With ωB97M-V//ωB97X-D3(BJ), we obtain for the product complex of the gas-phase silylation Cu(Me-amd) + Si2H6 → Cu(SiH3) + SiH3N(C(CH3)(NCH3))(CH3) (singlet; Me-amd: N,N'-dimethylacetamidinate) (remark: not checked against measurements) a H_rel (298 K, separated reactants as zero) of -182.8 kJ mol⁻¹.
Calculations on ZrNbP (Pnma, No. 62) (r²SCAN meta-GGA geometry, axes labelled c, a, b from longest to shortest) with HSE06 + Boltzmann transport with a constant mean free path (remark: the same calculation in r2SCAN missed its lab check) yield an ordinary Hall coefficient R0 at 295 K in a weak field parallel to a (negative for electron-like carriers) of -4.51 ×10⁻¹⁰ m³/C, an ordinary RH (B ∥ b, B → 0, 295 K) of -1.17 ×10⁻¹⁰ m³/C, a weak-field ordinary Hall constant at 295 K for a c-axis field (positive if hole-like) of -5.62 ×10⁻¹⁰ m³/C and a direction-averaged initial slope dρ_H/dB of the ordinary Hall resistivity at 295 K (negative if electron-like) of -3.77 ×10⁻¹⁰ m³/C.